Q: What does PBEsol give for ReNi5Al (P4/mmm, tetragonal) (in the unit cell of MnNi5Al)?
A: The density of electronic states g(E) within roughly 0.4 eV on either side of the Fermi level is 0.876 states/eV per atom, the G_Hill is 68.14 GPa, the E_Hill is 185.1 GPa, the elastic modulus C11 is 298.8 GPa, the elastic modulus C12 is 235.8 GPa and the elastic modulus C13 is 183.2 GPa.

Task: estimate the MACE-MPA-0+D3(BJ) (machine-learned potential) result for In2Al5P3As4 (R3m, rhombohedral) (at a pressure of 2 GPa).
Answer: cell volume per atom 22.6 Å³/atom